H interstitial at the SiO$_{2}$/Si$_{0.75}$Ge$_{0.25}$(001) interface (Si$_{0.75}$Ge$_{0.25}$ strained to Si), within amorphous SiO$_{2}$, 0.6 Å off interface 1, attached to 1 Si in charge state q = +1, to 1 Si in charge state q = -1 by r²SCAN (remark: one site in one model; includes a wider rearrangement of the stack; its rebonding leaves an atom further out short of a bond; the same calculation in HSE06 missed its lab check) -> +1/0 trap level above the Si$_{0.75}$Ge$_{0.25}$ valence band edge 0.33 eV